monoclinic BiSb3Se2Te4 (Cm), Pb substituting for Sb (Pb_Sb) (site 3 of 3), 1 in every 9 substituted by PBE+D3(BJ) => theoretical energy separation between the highest filled and lowest empty states 0.000 eV